Simulation summary

Sr2RhNiSi2 (space group P-4m2); HSE (remark: doubtful: it includes the strain energy of another functional's geometry); formation energy -0.66 eV/atom
NiAgRh5 (space group R3m); PET-OMat-S (machine-learned potential); elastic constant C44 75.03 GPa; Poisson's ratio (Hill average) 0.290; longitudinal speed of sound in a polycrystal 5.380 km/s; transverse speed of sound in a polycrystal 2.925 km/s; elastic Debye temperature 401.9 K
SrTlB2O6 (space group R-3); MACE-MPA-0 (machine-learned potential); elastic constant C44 25.68 GPa; Poisson's ratio (Hill average) 0.346; longitudinal speed of sound in a polycrystal 4.583 km/s; transverse speed of sound in a polycrystal 2.224 km/s; elastic Debye temperature 311.9 K
Nb4CrFe3 (space group P4/mmm); r2SCAN-L; density of states within about 0.2 eV of the Fermi level 0.799 states/eV per atom; spin polarisation near the Fermi level 52.26 %; largest spin moment on one atom 1.351 μB
MoO3-II (space group P21/m); M06; calculated band gap 4.11 eV; vs expt.: MoO3 (α): band gap 3.0 eV (approximate, reported values vary from 2.7 to 3.2 eV)
Zr2CoNi (space group Amm2); r²SCAN; lattice constant a 4.042 Å; lattice constant b 3.244 Å; lattice constant c 9.914 Å; density 7.665 g/cm³; mean distance to the nearest neighbour 2.639 Å; shortest distance from Zr to its first shell of neighbours 2.641 Å
Zr4Ir4Si3Ge (space group Pm), -4.5% uniaxial strain along [100]; HISS; calculated band gap 0.00 eV
ZnPb2Sn2Te5 (space group R3m); r²SCAN (remark: doubtful: this method may have relaxed the cell to another structure than the given one); volume 33.0 Å³/atom
Ta2Nb3Hg (space group Cmmm); r2SCAN+rVV10; density of states within about 0.2 eV of the Fermi level 0.924 states/eV per atom
MgZn4STe4 (space group I-4m2), +3% uniaxial strain along [110]; r²SCAN; mean electron effective mass 0.15 m_e
K4CuCl5 (space group R3m); r²SCAN; hole mass (harmonic mean over directions) 4.678 m_e
Rb2CdSnTe4 (space group I-42m); r²SCAN; density 5.060 g/cm³; mean distance to the nearest neighbour 3.036 Å; lattice constant a 8.952 Å; lattice constant c 7.474 Å; mean distance from the Sn site to its 4 nearest neighbours 2.784 Å